formula, symmetry, theory, volume [Å³/atom]
WKSbO6, Ima2, r2SCAN, 15.2
Zr4InS8, R-3m, r2SCAN, 26.7
Ho3O2Se, P-3m1, r2SCAN, 16.6
Sc4Sb3S, Cmmm, r2SCAN+rVV10, 23.3
InBiS3, Pnma, vdW-DF-cx, 23.6
Nb2LiTe4, P3m1, r2SCAN+rVV10, 26.1
SbAs3Te6, Cm, r2SCAN+D4, 30.7
Cu4BaO4, P4/nbm, r2SCAN, 14.8